First-principles data

ωB97M-V/SMD//B3LYP-D4 with 12 explicit outer waters plus a DLPNO-CCSD(T) correction found without them predicts that the aqueous equilibrium [Ga(NH3)3(H2O)3]³⁺ ⇌ [Ga(NH3)3(OH)(H2O)2]²⁺ + H⁺ (remark: the same calculation in ωB97M-V/SMD missed its lab check; the method's mean absolute error on like measurements is 1.9 log units) has a pKa value at 25 °C of 1.8.
r²SCAN-D4//PBE0-D3(BJ) gives the gas-phase reaction Ti(NMe2)3(dmp) → Ti(NMe2)3 + dmp (dmp: 3-dimethylaminopropyl) (remark: not checked against measurements) a bond dissociation energy at 298 K (as an enthalpy) of 265.6 kJ/mol.
detailed balance with unit sticking on r²SCAN+rVV10//rev-vdW-DF2 gives CH3CHO adspecies on the Si termination of CoSi2(111) (remark: the same calculation in rev-vdW-DF2 missed its lab check on binding energies) a base-10 logarithm of the desorption rate constant in s⁻¹ at 200 °C of 5.2, a base-10 logarithm of the desorption rate constant in s⁻¹ at 300 °C of 7.4 and a base-10 logarithm of the desorption rate constant in s⁻¹ at 400 °C of 9.0.
DFT-PBEsol gives GaN (wurtzite), Sc content 25% of cation sites (Ga36Sc12N48 SQS (one configuration), (0001) film strained biaxially by +3%, homogeneous +P to -P or reverse switching through the layered hexagonal structure) a Ps = ΔP/2 along the c axis of 106.7 μC cm⁻².